Ge vacancy near the SiO2 interface with fully relaxed (001)-oriented Si0.25Ge0.75, 6.1 Å into the Si0.25Ge0.75 from interface 2, at a site bonded to 3 Ge + 1 Si by r²SCAN (remark: one site in one model; one charge is only metastable; not converged with the cell's size; the same calculation in HSE06 missed its lab check) → +1/0 CTL relative to the Si0.25Ge0.75 VBM -0.25 eV